DFT results

Compound & Case & Method & Remark & Result \\
\hline
amorphous mixed oxide of indium, gallium and zinc in the atomic proportions 1:2:1 & Ga atom (neighbours O at 1.85, 1.89, 2.06 and 2.08 Å; H at 1.69 Å; nearest metal Zn at 2.88 Å; 1.69 Å from the defect) at an O vacancy holding one H (charge 0; as H on metal; the missing O was bonded to 2 In, 1 Ga and 1 Zn; nearest metals In at 1.7 Å, Zn at 1.9 Å, Ga at 2.5 Å, In at 2.7 Å and Zn at 3.9 Å) & LAK on r2SCAN geometries & a learned potential made the glass; this form is never the stable one in HSE06 & s-orbital spin population in the atom's PAW sphere 0.026 electrons; p-orbital spin population in the atom's PAW sphere 0.030 electrons; d-projected spin population within the atomic PAW sphere 0.007 electrons \\
amorphous mixed oxide of indium, gallium and zinc in the atomic proportions 3:2:1 & O atom (neighbours Zn at 2.02 Å (which has 4 O), In at 2.20 Å (5 O), In at 2.26 Å (4 O), In at 2.28 Å (6 O); 2.2 Å from the defect) at an O vacancy (charge +1; the missing O was bonded to 3 In and 1 Ga; nearest metals In at 1.6 Å, Ga at 2.0 Å, In at 2.5 Å, In at 2.7 Å and Zn at 3.3 Å) & LAK on r2SCAN geometries & a learned potential made the glass; it may ionize in a larger cell; this form is never the stable one in HSE06 & s-orbital spin population in the atom's PAW sphere 0.010 electrons; p-orbital spin population in the atom's PAW sphere 0.021 electrons \\